Calculated properties

r²SCAN gives Sm3WO9B (No. 173) a mean electron effective mass of 3.10 m_e.